CdZn2S2Se in Imm2 by PBEsol → hole mass (harmonic mean over directions) 0.308 m_e
AlInO₃ in R3c, -1.6% biaxial strain in the (0001) plane by PBEsol → hole mass (harmonic mean over directions) 2.113 m_e, energy relative to the unstrained cell 8.123 meV/atom, mean in-plane stress, positive in tension -7.795 GPa
ordered W₀.₅Mo₀.₅S₂, two-dimensional (2D) nanosheet, -2% uniaxial strain in its plane, at right angles to a shortest lattice vector by GFN1-xTB (tight binding) (remark: doubtful) → hole mass (harmonic mean over directions) 0.821 m_e
ordered LaI₁.₅Br₁.₅ in P6̄ by PBEsol → hole mass (harmonic mean over directions) 0.677 m_e
BiO₆Sr₂Ta in Pmm2, at 4 GPa by PBEsol (remark: doubtful) → hole mass (harmonic mean over directions) 1.153 m_e
MoSe₃TeW in P3m1, -2.4% uniaxial strain along [0001] by PBE+D3(BJ) → hole mass (harmonic mean over directions) 0.886 m_e, energy relative to the unstrained cell 3.043 meV/atom, uniaxial stress, positive in tension -1.966 GPa
Pb3SeO6 in Cmcm, at 1.5 GPa by rVV10 (remark: doubtful) → hole mass (harmonic mean over directions) 1.898 m_e
Al₃AsPSb in P3m1 by WC → hole mass (harmonic mean over directions) 0.235 m_e